Simulation summary

crystal	space group	case	theory	remark	result	experiment
AgFeSnSe4	Imma	+2% biaxial strain in the (001) plane	r2SCAN	-	magnetic moment per atom 0.1 μB per atom	-
AlGaNb2O8	Cm	+1% uniaxial strain along [001]	GW (G₀W₀@r2SCAN)	-	calculated smallest valence-to-conduction band gap at the same k-point 5.837 eV	-
Ni5Ag3In4	P3m1	+1.5% uniaxial strain along [11-20]	r2SCAN	-	mean transverse strain ε_trans -0.663 %	-
Pt3CuAl4	Pmmm	-	MS2	-	E_f -0.8 eV per atom	-
BeZnSn2As4	I-42m	-	MACE-MPA-0 (machine-learned potential)	-	E_f -0.2 eV per atom	-
Li4SrCS	P-6m2	-	r2SCAN	-	E_f -0.3 eV per atom	-
NbMoTi2O8	C222	-	LDA	doubtful: the average over energy may be far from the value at the Fermi level itself, and can even change the other way	mean density of states in a window of roughly ±0.4 eV centred on E_F 0.444 states/eV per atom	-
La4ZnCd2HgSi4	C2	at 1.5 GPa	r2SCAN	-	distance from silicon to the furthest atom in its first coordination sphere 2.572 Å; dilatation ΔV/V -1.919 %	-
Zr5Te4	I4/m	-4.5% biaxial strain in the (001) plane, other dimensions held	r2SCAN	-	mean density of states in a window of roughly ±0.2 eV centred on E_F 0.525 states/eV per atom; strain energy 61.79 meV atom⁻¹; average in-plane normal stress (+ tensile, − compressive) -9.508 GPa	-
PtNi2CuRu4	P4mm	-	MACE-MPA-0 (machine-learned potential)	without LO-TO splitting	top zone-centre optical mode 227 1/cm	-
FeBi2O6	Pnnm	at 10 GPa	PBEsol	-	mean density of states in a window of roughly ±0.4 eV centred on E_F 0.372 states/eV per atom; spin polarisation in the vicinity of the Fermi level -24.96 %; largest local magnetic moment (spin contribution) 1.271 μB	-
monoclinic wolframite-type CuWO4	-	-	LDA	not the ground state	calculated electronic band gap 0.0 eV	CuWO4 (phase not stated): band gap 2.3 eV (approximate, n-type)
SrMg6Al2	P4/mmm	-	N12-SX	-	calculated electronic band gap 0.0 eV	-
LaNi2TaO6	R3	-	PBEsol+U	-	magnetic moment per atom 0.0 μB per atom	-
In4NPAs2	P3m1	-	PET-MAD-S 1.6 (machine-learned potential)	-	mean atomic volume 24 Å³ per atom	-
V7Si	I4/mmm	-	r2SCAN	-	E_f -0.2 eV per atom	-